## Al2SiSe [I-42d], (110) surface, 8.0 Å film
HSE03 results
computed E_gap: 1.24 eV

## LiVTiSe4 [Cm], (010) surface, 5.2 Å film
PBEsol results
mean nearest-neighbor separation: 2.423 Å
slab thickness between the outermost nuclei: 4.099 Å
closest atom–atom distance: 2.312 Å

## TaVMn2Co4 [P4/mmm]
PBEsol results
electronic density of states near the Fermi level (within about 0.4 eV): 0.833 states/eV per atom
DOS spin polarization near EF: 23.06 %
largest single-site spin moment (m_max): 3.135 μ_B
E_mix (ref. TaMnCo2 and VMnCo2, both Fm-3m): 5.127 meV atom⁻¹

## AlPSe3 [#146]
vdW-DF3-opt2 results
harmonic mean of the directional hole effective masses: 0.538 m0